beta-gallium sesquioxide, N replacing O neighboring Sn replacing Ga (N_O–Sn_Ga), most stable geometry for each charge state by DD-r²SCAN (remark: not checked against measurements) => relaxation volume ΔV_rel of the +1 charge state, Fermi energy at the valence band edge 8.2 Å³, relaxation volume ΔV_rel of the +1 charge state, Fermi energy at the conduction band edge 15.4 Å³